Task: estimate the r2SCAN+rVV10 result for an isolated iridium adatom on the (0001) surface of ruthenium subjected to 3% tensile biaxial strain (remark: this method missed its lab check on metal adatoms).
Answer: E_ads (vs. isolated atom, negative = bound) -6.526 eV